Calculated properties

Compound	Symmetry	Case	Method	Remark	Maximum first-shell bond length around indium [angstrom]
Ni₂InBi	Pmn2₁, no. 31	biaxially strained by +4.5% in the (010) plane	DFT (PBE)	doubtful	2.913